Computed values

elemental silicon (Si) (P63/mmc, #194), Si-site Hf substitution at the I3 (T2) fault lying in the (0001) plane, 0 charge state, referenced to the corresponding site in the bulk by HSE06 on r2SCAN geometries (VASP) (remark: not checked against measurements; a lower structure may be missing) → relative energy of the site with local hexagonal stacking at a distance of 1.2 Å from the middle of the fault 0.236 eV, site energy at 2.0 Å from the fault center (cubic stacking) -0.025 eV
gold (Au) (Fm-3m, #225), Ca_Au at the (111) CTB, relative to the bulk site by PBEsol on rescaled r2SCAN geometries (VASP) (remark: not checked against measurements) → relative energy of the site with local hexagonal stacking at a distance of 0.0 Å from the middle of the fault -0.010 eV, site energy at 2.4 Å from the fault center (cubic stacking) -0.019 eV
BP (F-43m), Sn on P's site at the coherent twin boundary on (111), a rotation twin, charge -1, relative to its site in the bulk on the polar fault's lower-energy side by r2SCAN (VASP) (remark: not checked against measurements; uncertain by about 0.005 eV from the potential step across the fault) → segregation energy in a hexagonally stacked layer 1.0 Å from the fault centre towards the cation face -0.164 eV, site energy E_site in cubic (ABC) stacking at a distance of 1.6 Å from the central plane of the fault in the anion-face direction -0.032 eV, segregation energy in a cubic-stacked layer 3.6 Å from the fault centre towards the cation face 0.004 eV, site energy E_site in cubic (ABC) stacking at a distance of 4.3 Å from the central plane of the fault in the anion-face direction 0.051 eV, site energy E_site in cubic (ABC) stacking at a distance of 6.9 Å from the central plane of the fault in the anion-face direction 0.047 eV
Ag (Fm-3m), Zr on Ag's site at the coherent twin boundary on (111), relative to its site in the bulk by PBEsol on rescaled r2SCAN geometries (VASP) (remark: not checked against measurements) → relative energy of the site with local hexagonal stacking at a distance of 0.0 Å from the middle of the fault 0.034 eV, site energy at 2.4 Å from the fault center (cubic stacking) -0.001 eV
Ir (Fm-3m), solute Sn on the (111) surface, unreconstructed, with the B step (close-packed, with a triangular microfacet), on the vicinal (332) surface with terraces 12.5 Å wide, one Sn per 8.1 Å of step, relative to Sn in place of a top-layer Ir atom in the terrace's middle by DFT-PBEsol (remark: not checked against measurements) → site energy for substitution of a step-edge Ir atom -0.87 eV, site energy E_site of an impurity substituting for an outermost-layer Ir atom at the bottom of the step 1.34 eV, E_site (solute adatom attached to the step, μ_Ir = E_bulk per atom) -0.79 eV, site energy as a terrace adatom (extra Ir atom referenced to the bulk) -0.05 eV